Compound	Symmetry	System	Functional	Remark	Result
Zr3GeO8	I-42m	Re(Zr) center (4-fold site), x_Re = 16.7%	optB86b-vdW	-	net spin moment of the cell 3 μB
NbMo2Al8	-	(100) film, approximately 14 Å thick, indexed in the unit cell of the ordered structure	r²SCAN	-	density of states within about 0.2 eV of the Fermi level 0.350 states/eV per atom
RuSn2	I4/mcm	Pd substituting for Ru, 1 in 8	mBEEF	doubtful: it includes the strain energy of another functional's geometry	substitution energy -0.98 eV
PtNi5(101)	P4/mmm	12.5 Å slab	HSE	-	net magnetic moment 0.83 μB per atom